Si(100)-(2×1):H,NH2 (one of each per dimer, NH2 at the same end of every dimer in a row), band of the antisymmetric N-H stretch of weakly hydrogen-bonded NH2 bonded to Si (one mode per cell) at the reacting site after the step N-H* + MoO2Cl2 → N-MoO2Cl* + HCl, 1.2 nm² cell | PBEsol (remark: not checked against measurements; the product may have lower forms; rough, from few k-points) | in-plane IR intensity per cell (x + y): 78 km/mol
gas-phase dissociative attachment (e + HOCO → OH⁻ + CO), parent molecule: hydroxyformyl radical | CCSD(T)//ωB97X-D3(BJ) (remark: not checked against measurements) | thermodynamic energy threshold E_thr at 0 K: -0.83 eV
isolated In⁰–Pt⁰ atom pair, lowest electronic state found, spin-unrestricted | scalar-relativistic r2SCAN (remark: spin-contaminated, so the true ground state's may differ) | N_α − N_β at R = 0.45 Å: 1 | N_α − N_β at R = 0.5 Å: 1
Si0.5Ge0.5(100)-(2×1) at 1 ML H coverage (one H on each dimer atom), band of the bend of SiH bonded to two Ge and Si (4 modes per cell) at the reacting site before the step Si-H* + Hf(NMe2)4 → Si-Hf(NMe2)3* + HNMe2, 1.2 nm² cell | r2SCAN+rVV10 (remark: one random arrangement of the alloy) | ω_harm (lowest mode of the band): 604 cm-1 | highest harmonic normal-mode frequency within the band: 621 cm-1
amorphous In-Ga-Zn oxide (In:Ga:Zn = 1:3:2), O atom (bonded to 1 In and 2 Ga at 1.82 to 2.09 Å), defect-free, quenched sample 5 | r2SCAN with semicore states (remark: such values missed their lab check; a learned potential made the glass) | electric quadrupole coupling constant C_Q of the O-17 nucleus: 6.08 MHz
Rh_Ti in a-Ti42Si8N50, mean over sites | PBEsol on r2SCAN geometries (remark: not checked against measurements; a learned potential made the glass) | substitutional defect formation energy (bulk Rh and bulk Ti reservoirs): 2.67 eV
clean ruthenium (0001) surface, reaction C2H5O* + H2O → EtOH + OH* at a full inhibitor layer of ethanol (bound by EtOH → C2H5O* + ½ H2; 5.7 per nm²), 1.57 nm² cell | RPBE//r2SCAN+rVV10 (remark: r2SCAN+rVV10 missed its lab check on layers' densities and losses; a barrierless path may exist) | E_TS relative to the separated reactants: 0.42 eV
Ti (space group P63/mmc), interstitial F atom, under 1 bar each of HF and H2, if no compound forms | RPBE on rescaled r2SCAN geometries (remark: not checked against measurements) | common logarithm of the equilibrium F-to-host atom ratio in solid solution at 800 °C: -2.6
clean (100)-oriented TiN surface, reaction MoOCl4 → MoOCl3* + Cl* at a full inhibitor layer of butanal (bound by butanal → C4H7O* + ½ H2; 5.6 per nm²), less one molecule per cell,, 1.78 nm² cell, gas at 10 Pa | transition-state theory on r2SCAN+rVV10 (remark: not checked against measurements; from a constrained structure, not a true saddle; with estimated vibrations) | base-10 logarithm of the reactive sticking coefficient, 400 °C: 0.0
AlH3 on Al/Ni-terminated NiAl(110) | rev-vdW-DF2 (remark: this method missed its lab check on binding energies) | ΔG_ads (harmonic approximation, 200 °C, 10 Pa): -0.89 eV | ΔG_ads (harmonic approximation, 300 °C, 10 Pa): -0.64 eV | ΔG_ads (harmonic approximation, 400 °C, 10 Pa): -0.40 eV
Σ59 (7-13)[11-2] symmetric tilt grain boundary in fluorite NiSi2 | RPBE (remark: not checked against measurements) | grain boundary energy per unit area: 0.905 J/m^2
NH3 on unpassivated ZrN(100), coverage 0.73 per nm², intact | rev-vdW-DF2 (remark: the same calculation in r2SCAN+rVV10 missed its lab check; the program warned about an electronic state) | E_ads (negative for stable adsorption): -0.95 eV